DFT results

- CdInAlO4 in Imma, +1.2% biaxial strain in the (001) plane: PET-OMat-S (machine-learned potential) strain-induced change in total energy 1.668 meV/atom, average in-plane stress (σ_xx + σ_yy)/2 (tensile > 0) 1.741 GPa
- scandium indium nitride Sc6InN7 in R-3m, #166, biaxially strained by +4.5% in the (0001) plane, cell otherwise fixed: PET-MAD-S 1.6 (machine-learned potential) strain-induced change in total energy 64.92 meV/atom, average in-plane stress (σ_xx + σ_yy)/2 (tensile > 0) 18.24 GPa
- Ge2PbSi in P3m1, #156, +2% (0001) biaxial strain: PBEsol (remark: doubtful) strain-induced change in total energy 7.133 meV/atom
- BST50 in P4/mmm, #123, under uniaxial strain of +1% in the [001] direction: PBEsol strain-induced change in total energy 0.975 meV/atom, uniaxial stress (tension positive) 2.667 GPa
- Ni3Zn3Sn2 in Pmm2, +1% uniaxial strain along [001]: MACE-MPA-0 (machine-learned potential) strain-induced change in total energy 0.220 meV/atom, uniaxial stress (tension positive) 0.451 GPa
- intermetallic Li2Ag3In3 in Cm, #8, biaxially strained by +3% in the (001) plane, cell otherwise fixed: PBE strain-induced change in total energy 10.99 meV/atom, average in-plane stress (σ_xx + σ_yy)/2 (tensile > 0) 2.919 GPa
- half-Heusler PdSbSc in F-43m, #216, +2.25% (110) biaxial strain: SevenNet-l3i5+D3(BJ) (machine-learned potential) strain-induced change in total energy 8.700 meV/atom, average in-plane stress (σ_xx + σ_yy)/2 (tensile > 0) 2.871 GPa
- ordered Hf0.5Zr0.5O2 in P-4m2, #115, -1.5% (001) biaxial strain: PBE strain-induced change in total energy 9.391 meV/atom, average in-plane stress (σ_xx + σ_yy)/2 (tensile > 0) -8.615 GPa
- Cl2Li5N in R-3m, #166, under uniaxial strain of +1.5% in the [1-100] direction: PBEsol strain-induced change in total energy 0.693 meV/atom, uniaxial stress (tension positive) 1.090 GPa
- lead cadmium selenide Pb3CdSe4 in C2/m, #12, +1.5% (100) biaxial strain: PBEsol strain-induced change in total energy 2.488 meV/atom, average in-plane stress (σ_xx + σ_yy)/2 (tensile > 0) 1.024 GPa
- rock-salt InN in Fm-3m, -1.6% uniaxial strain along [001]: rSCAN strain-induced change in total energy 2.406 meV/atom, uniaxial stress (tension positive) -3.922 GPa
- titanium vanadium oxide TiVO3 in R-3, #148, biaxially strained by +2% in the (0001) plane, cell otherwise fixed: SevenNet-0 (machine-learned potential) (remark: not the ground state) strain-induced change in total energy 8.934 meV/atom, average in-plane stress (σ_xx + σ_yy)/2 (tensile > 0) 6.358 GPa